Computed values

[transition-state theory on HSE06-D3(BJ)//r2SCAN+rVV10 with a CCSD(T) cluster correction] (101) surface of α-cristobalite SiO2 with a single-silanol density of 4.9 nm⁻², etch step (*CH2)SiF3 + HCl(g) → *CH3 + SiClF3(g) (HCl breaking the last Si-C back bond), simulation box with 1.63 nm² in-plane area (remark: r2SCAN+rVV10 missed its lab check on barriers): log10 of the rate of crossing the barrier in s⁻¹ (from the gas at 1 Torr, per free site, 25 °C) = -31.6, log10 of the rate of crossing the barrier in s⁻¹ (from the gas at 1 Torr, per free site, 250 °C) = -17.2, log10 of the rate of crossing the barrier in s⁻¹ (from the gas at 1 Torr, per free site, 600 °C) = -9.4, log10 of the rate constant of crossing the barrier in s⁻¹ (from the adsorbed state, 25 °C) = -28.9, log10 of the rate constant of crossing the barrier in s⁻¹ (from the adsorbed state, 250 °C) = -11.5, log10 of the rate constant of crossing the barrier in s⁻¹ (from the adsorbed state, 600 °C) = -2.3
[transition-state theory on RPBE//r2SCAN+rVV10] clean 2×2 adatom–rest-atom reconstructed Si(111), etch step SF4(g) → F (on 1 Si) + SF3 (on 1 Si) (SF4 breaking its S-F bond), periodic surface cell, 1.54 nm² in area (remark: not checked against measurements): log10 of the rate of crossing the barrier in s⁻¹ (from the gas at 1 Torr, per free site, 25 °C) = -3.2, log10 of the rate of crossing the barrier in s⁻¹ (from the gas at 1 Torr, per free site, 250 °C) = -1.5, log10 of the rate of crossing the barrier in s⁻¹ (from the gas at 1 Torr, per free site, 600 °C) = -0.3